Computed values

crystal, space group, system, functional, result
Ba2MgH6, #164, p-type transport, HSE06+SOC, maximum PF/τ at room temperature 26 ×10¹⁰ W/(m K² s); maximum PF/τ at 600 K 48 ×10¹⁰ W/(m K² s); maximum PF/τ at 900 K 67 ×10¹⁰ W/(m K² s)
Li2Si2O5, #37, temperature: 600 K, DFT-r2SCAN, median heat-carrier MFP 21 nm; median speed of heat-carrying phonons 4.0 km/s; median τ_ph (heat carriers) 4.0 ps
ordered Hg0.75Cd0.25S, #121, -, r²SCAN+rVV10, vibrational free energy F_vib at T = 50 K 26 meV atom⁻¹; vibrational free energy F_vib at T = 100 K 18 meV atom⁻¹; vibrational free energy F_vib at T = 200 K -11 meV atom⁻¹; vibrational free energy F_vib at T = 298 K -50 meV atom⁻¹; vibrational free energy F_vib at T = 600 K -214 meV atom⁻¹; vibrational free energy F_vib at T = 1000 K -490 meV atom⁻¹
Sr2NiN2, #139, temperature: 600 K, DFT-r2SCAN, 100 × F_cubic/F_harmonic at classical thermal displacements 27; percentage contribution of four-phonon processes to the scattering of heat-carrying phonons 16; percentage contribution of tunneling to thermal conductivity 5